Simulation summary

r2SCAN+rVV10 gives InAlBN₃ (P3m1) a lowest zone-center optical phonon frequency (negative if imaginary) of 100.4 cm^-1.